- α-Al$_2$O$_3$ (R$\bar{3}$c), Zr–Mg complex (Zr$_{Al}$–Mg$_{Al}$), in its lowest form at each charge: HSE (remark: not checked against measurements) transition level above valence band (+1/0) 0.39 eV, pressure coefficient of the transition level's height above the valence band (+1/0) -7 meV/GPa, pressure coefficient of the transition level's depth below the conduction band (+1/0) 58 meV/GPa
- aqueous conversion of [Ce(H2PO4)2(H2O)6]⁺ (square antiprismatic, doublet, ligand bound by 2 phosphoryl O, protonated at phosphoryl O ×4) to [Ce(H2PO4)2(H2O)7]⁺ (tricapped trigonal prismatic, doublet, ligand bound by 2 phosphoryl O, protonated at phosphoryl O ×4), balanced by liquid water; ligand, in any protonation state: phosphate: LC-ωPBE-D3(BJ)/SMD//B3LYP-D4 with no outer waters (remark: not checked against measurements) standard Gibbs energy change at 25 °C 11.7 kJ/mol